Calculated properties

Q: What does r²SCAN+rVV10 give for ordered Cs₁.₅K₀.₅VO₃F (P3̄m1)?
A: The formation energy from the elements is -2.69 eV/atom.

Q: What does HSEsol give for Cs2PtAs2 (Cmcm)?
A: The formation energy from the elements is -0.63 eV/atom.

Task: estimate the PBE result for Cs₂CrCl₄ (Cmce).
Answer: formation energy from the elements -1.63 eV/atom

Task: estimate the r²SCAN result for VRuPt (Cmmm).
Answer: formation energy from the elements -0.45 eV/atom

Q: What does r²SCAN give for Ca₂LaOsO₆ (Pc)?
A: The formation energy from the elements is -2.73 eV/atom.

Task: estimate the r²SCAN result for Ag₂In (Pnma) (without spin polarization).
Answer: formation energy from the elements -0.03 eV/atom

Q: What does r²SCAN give for La₄As₃Te (R3̄m) (without spin polarization)?
A: The formation energy from the elements is -1.88 eV/atom.

Q: What does PBE give for ScZrCuZn (F4̄3m)?
A: The formation energy from the elements is -0.23 eV/atom.

Q: What does r²SCAN+rVV10 give for Tl2TcCl6 (Fm-3m)?
A: The formation energy from the elements is -1.24 eV/atom.

Q: What does r²SCAN give for Rb₂BaMo₂O₈ (R3̄m)?
A: The formation energy from the elements is -2.51 eV/atom.

Q: What does r²SCAN give for MnOsN₂ (Pc)?
A: The formation energy from the elements is 0.02 eV/atom.

Q: What does r²SCAN give for Co₉Ni₇H₄ (R3m)?
A: The formation energy from the elements is 0.04 eV/atom.

Q: What does r²SCAN+U give for Sr₂MnO₃F (P4/nmm)?
A: The formation energy from the elements is -3.01 eV/atom.

Q: What does r²SCAN+U give for Cs₂NaCeI₆ (Fm3̄m)?
A: The formation energy from the elements is -1.72 eV/atom.

Task: estimate the r²SCAN result for ScHfCu₂ (Fm3̄m).
Answer: formation energy from the elements -0.16 eV/atom

Q: What does r²SCAN give for VBO₄ (I4₁/amd)?
A: The formation energy from the elements is -2.34 eV/atom.

Q: What does r²SCAN give for CoReO₄I (R3m)?
A: The formation energy from the elements is -1.31 eV/atom.

Task: estimate the PBE result for Li₃TaS₄ (Pmn2₁).
Answer: formation energy from the elements -1.21 eV/atom

Task: estimate the r²SCAN result for Ca2SbI (Pnma).
Answer: formation energy from the elements -1.44 eV/atom

Q: What does PBE give for SrPtSn₃ (I4mm)?
A: The formation energy from the elements is -0.60 eV/atom.

Q: What does PBE give for MgCrAs₂ (I4̄2d)?
A: The formation energy from the elements is -0.03 eV/atom.

Task: estimate the r²SCAN result for PdPb7 (I4/m).
Answer: formation energy from the elements -0.08 eV/atom

Q: What does r²SCAN give for Mn₂RuPd₉ (P3̄m1)?
A: The formation energy from the elements is -0.20 eV/atom.

Q: What does r²SCAN give for Na₃CeF₇ (Cm)?
A: The formation energy from the elements is -3.45 eV/atom.

Q: What does r²SCAN+rVV10 give for Co₂O(PO₄) (C2/c)?
A: The formation energy from the elements is -1.81 eV/atom.

Task: estimate the r²SCAN+D4 result for ZnMoO₄ (P3₁21).
Answer: formation energy from the elements -1.96 eV/atom
When ZnMoO4 (P-1) is measured, the formation enthalpy is -1139.7 kJ/mol.

Task: estimate the r²SCAN+U result for LiMnVO₅ (R32).
Answer: formation energy from the elements -2.15 eV/atom

Q: What does r²SCAN+rVV10 give for Sr₃PtI₄ (P6₃/m)?
A: The formation energy from the elements is -1.60 eV/atom.

Q: What does r²SCAN+rVV10 give for CuSc₂Se₄ (Fd3̄m)?
A: The formation energy from the elements is -1.41 eV/atom.

Task: estimate the optB86b-vdW result for Pd₃S₄Br₂ (C2/m).
Answer: formation energy from the elements -0.30 eV/atom

Q: What does r²SCAN give for AuP₂O₆ (Pbam)?
A: The formation energy from the elements is -1.69 eV/atom.

Task: estimate the LDA result for Cs₂AgPtCl₅ (P4/mmm).
Answer: formation energy from the elements -1.33 eV/atom